Simulation summary

We ran LDA+SOC on Cu2AgMg (space group No. 119) and found that its theoretical band gap is 0.00 eV.
When Pt2GeSi (space group No. 8) is calculated with WC, the formation energy is -0.48 eV per atom.
We ran HSE06 on CaAgSb (space group F-43m) and found that its theoretical band gap is 0.63 eV.
We ran AM05 on Pb3SnHg4S4 (space group No. 156) (remark: doubtful: the gap is so narrow that the bands may be crossed or inverted) and found that its theoretical smallest direct gap is 0.295 eV.
We ran HISS+SOC on BiLi2NaBr6 (space group No. 148) (+1.5% biaxial strain in the (0001) plane) and found that its theoretical band gap is 3.51 eV.
We ran SOGGA on RbKCl2 (space group Fm-3m) and found that its electron effective mass is 0.37 electron masses.
We ran LDA on Al4SrBaS4Se4 (space group No. 21) (at 4 GPa) and found that its volume is 22.7 Å³ per atom.
We ran PET-OMAD-S (machine-learned potential) on Lu3MgO (space group No. 221) and found that its lowest optical phonon at the zone centre (negative if imaginary) is 92.44 cm⁻¹.
When WTiTa (space group No. 74) (on the lattice of ZrTiW) is calculated with SCAN, the density of states within about 0.2 eV of the Fermi level is 0.965 states/eV per atom.
When GaIr2Sr2Ge (space group No. 99) is calculated with r²SCAN, the volume is 23.3 Å³ per atom.
We ran r²SCAN on TiRb2Cl4Br2 (space group No. 139) (+2.4% biaxial strain in the (001) plane) and found that its energy relative to the unstrained cell is 1.980 meV/atom and its mean in-plane stress, positive in tension is 0.422 GPa.
We ran Stillinger-Weber (force field) on Hg4SSeTe2 (space group P-42m) and found that its volume is 30.0 Å³ per atom.
When PbMgCs2Se4 (space group No. 121) is calculated with PBEsol+D3, the electron effective mass is 0.75 electron masses.
When CaTi2O5 (space group Pmmn) is calculated with PET-MAD-S 1.6 (machine-learned potential), the volume is 12.6 Å³ per atom.
We ran r2SCAN+D4 on RbCl2 (space group I4/mmm) (on the lattice of CsCl2) (remark: without LO-TO splitting) and found that its highest zone-center phonon is 366 cm⁻¹.
When CuCaAsN (space group No. 129) is calculated with r²SCAN, the phonon-limited resistivity at 300 K is 15.8 μΩ cm.